Calculated properties

r2SCAN gives an In atom (with a share of the trapped electrons; neighbours O at 2.12, 2.13, 2.25, 2.28 and 2.37 Å; nearest metal In at 2.80 Å; 2.38 Å from the defect) at an O vacancy holding one H (charge -1; as H on metal; the missing O was bonded to 2 In and 1 Zn; nearest metals In at 1.4 Å, In at 2.4 Å, Zn at 2.6 Å, Ga at 3.1 Å and In at 3.7 Å) in reduced-density amorphous InGaZnO4 (ρ = 4.75 g cm⁻³) (remark: not checked against measurements; a learned potential made the glass; metals trap two of the electrons, and in HSE06 such forms are almost never as stable as charge +1; without the cell's charged background, about 0.2 eV higher per unit of positive charge; with the core hole its sign may differ) an initial-state chemical shift of the In 1s binding energy from its mean in the defect-free film of 0.21 eV and an In 1s binding energy shift in the initial-state approximation, relative to the same atom without the defect of -0.01 eV.
PBEsol on r2SCAN geometries gives slip along [100] on the (010) plane of HfSi2 (hafnium disilicide) (Cmcm, orthorhombic) (slip cut through an interlayer gap of 1.55 Å, lattice constants b > a > c) (remark: not checked against measurements) an unstable stacking fault energy γ_usf with relaxation only normal to the slip plane of 1982 mJ/m².
optB88-vdW//rev-vdW-DF2 predicts that the dissociation of adsorbed PFO into adsorbed PF and O on Ru(0001) (remark: the same calculation in rev-vdW-DF2 missed its lab check) has an energy barrier for the surface reaction from the adsorbed initial state of 1.00 eV.
rev-vdW-DF2//r2SCAN+rVV10 predicts that the reaction SiHCl3(g) → SiHCl2* + Cl* (dissociative adsorption) at two bonded surface atoms (bare Ge and bare Ge) on otherwise H-covered Ge(110) (1.36 nm² cell) (remark: r2SCAN+rVV10 missed its lab check on barriers) has an activation energy from the adsorbed state of 0.55 eV, an ETS relative to separated reactants of 0.23 eV, a reverse activation energy of 1.47 eV and an overall kinetic barrier (largest cumulative energy climb between any state and a later one) of 0.55 eV.
rev-vdW-DF2 predicts that SiH3SiH2SiH2(a) → SiH3SiH2(a) + SiH2(a) at the Si-terminated Mo3Si(110) surface (remark: this method missed its lab check; an adsorbate has partly split; further bonds break past the saddle) has an energy barrier for the surface reaction from the adsorbed initial state of 0.30 eV.
B2GP-PLYP-D3(BJ)//ωB97X-D3(BJ) predicts that the gas-phase dissociative ionization e⁻ + HOCO → C(OH)⁺ + O + 2 e⁻ (parent molecule: hydroxyformyl radical) (remark: not checked against measurements) has a reaction threshold energy from thermochemistry at 0 K of 14.58 eV.
rev-vdW-DF2 gives one P atom filling a single Co vacancy 3.8 Å beneath the Si-terminated (111) facet of CoSi2 a perpendicular height of phosphorus measured from the outermost atoms of the clean surface of -3.65 Å, a P displacement from the ideal lattice site of 0.13 Å, a d_min(P–Si) of 2.48 Å, a partial charge on P from Bader analysis of -1.39 e and a maximal displacement magnitude among host atoms of 0.34 Å.
PBEsol + Boltzmann transport with a constant mean free path gives Co2Si-type dinickel germanide (structure optimized with r2SCAN, axes chosen so that c > a > b) (remark: the same calculation in r2SCAN missed its lab check; the mean Hall coefficient's sign depends on the scattering that is assumed) a normal Hall coefficient at 295 K (low field along a, negative for n-type conduction) of -0.348 ×10⁻¹⁰ m³/C, an ordinary Hall coefficient for B ∥ b and ωcτ ≪ 1 at 295 K (RH < 0 for electrons) of -1.88 ×10⁻¹⁰ m³/C, a 295 K low-field ordinary Hall coefficient (B along c, electrons negative, holes positive) of -0.060 ×10⁻¹⁰ m³/C and a direction-averaged initial slope dρ_H/dB of the ordinary Hall resistivity at 295 K (negative if electron-like) of -0.764 ×10⁻¹⁰ m³/C.
r2SCAN+rVV10 gives vacancy-compensated Pbcn-HfO2 containing 12.5 at.% Al and 6.25 at.% Ce on a cation basis with 3.12% of its O sites empty (relaxed lattice parameters and positions (zero stress), one Hf26Al4Ce2O62 SQS, no configurational averaging) a Bader charge of Al (average) of 2.59 e, a Bader charge of Hf (average) of 2.73 e, a Bader charge of Ce (average) of 2.42 e and a Bader charge of O (average) of -1.39 e.
HSE06 ΔSCF on r2SCAN geometries gives an O atom (neighbours Zn at 2.00 Å (which has 4 O), In at 2.05 Å (5 O), In at 2.10 Å (5 O); 2.54 Å from the defect) at an O vacancy holding one H (charge +1; as H on metal; the missing O was bonded to 2 In and 2 Zn; nearest metals Zn at 2.0 Å, Zn at 2.1 Å, In at 2.1 Å, In at 2.4 Å and Zn at 3.4 Å) in amorphous In-Zn oxide (In:Zn = 1:2) (remark: not checked against measurements; a learned potential made the glass; without the cell's charged background, about 0.2 eV higher per unit of positive charge) a core-electron binding energy shift ΔCEBE of O 1s from the O mean in the defect-free film of 0.04 eV.
PBEsol predicts that the band of the rock of CH3 bonded to C (mixed with the C-C stretch of CH2 bonded to C and Si; skeletal bend at Si bonded to C, two Cl and N; the higher in wavenumber of 2 such; one mode per cell) at the reacting site after the step N-H* + Si(nPr)Cl3 → N-Si(nPr)Cl2* + HCl on β-Si3N4(0001) with NH2 and NH coverages of 6.0 and 6.0 nm⁻² (simulation cell of 1.5 nm²) (remark: not checked against measurements; the product may have lower forms; rough, from few k-points) has a per-cell infrared absorption intensity summed over x and y in the surface plane of 32 km/mol.
rev-vdW-DF2 predicts that the band of the bend of SiH bonded to three Si (4 modes per cell) at the reacting site before the step BH3(g) + H* → BH2* + H2(g) (at a surface Si atom) on H-covered Si(001)-2×1 (2.4 nm² cell) (remark: not checked against measurements) has an infrared intensity I⊥ (per cell, field perpendicular to the surface plane) of 0.4 km/mol.
HISS predicts that an O dangling bond (backed by one Hf) with F in place of the O near the interface of amorphous HfO2 on monolayer WS2 (depth in a-HfO2 = 2.0 Å, relative to interface 1) (remark: one site in one model; shallow levels aren't counted) has a most stable charge state from VBM to CBM of ML WS2 of 0.00 e.
LAK + Landauer transport predicts that S substituting for Al at the Σ3 (112)[1-10] symmetric tilt grain boundary in CsCl-type NiAl (4.98 solute atoms per nm²) (remark: the same calculation in r2SCAN missed its lab check on pure metals' clean boundaries; the solute changed the boundary's structure; may not be converged) has an increase in resistance-area product over the clean boundary of 0.725 fΩ m², a resistance-area product of 1.03 fΩ m², an electron reflection coefficient R (mean) of 51.9 % and an area-normalised Landauer conductance, G/A of 0.5030 ×10¹⁵ S/m².
r2SCAN predicts that Al0.67Sc0.33N in the NaCl (B1) structure with 18.8% titanium on the metal sites and compensating metal vacancies on 6.25% of them (relaxed lattice parameters and positions (zero stress), one Al20Sc16Ti9N48 SQS, no configurational averaging) (remark: the same calculation in r2SCAN+rVV10 missed its lab check) has an energy referenced to the wurtzite polymorph of -13.2 meV per formula unit.
r2SCAN on HSE06 geometries predicts that an interstitial Ni atom (Ni(i)) in monoclinic hafnia (P21/c, monoclinic) (charge -1, spin 1/2, about C1 symmetry, nucleus: Hf with 7 O at 2.10 to 2.29 Å and 1 Ni at 2.61 Å, 2.61 Å from the atom with the most spin) (remark: hardly checked against measurements for such a metal; this charge is never the stable one; the orbital term is left out, and may be large; the isotropic part lacks core polarization) has an A_iso(¹⁷⁷Hf) of -8.21 MHz and a ¹⁷⁷Hf anisotropic hyperfine parameter b (A∥ = a + 2b) of 0.14 MHz.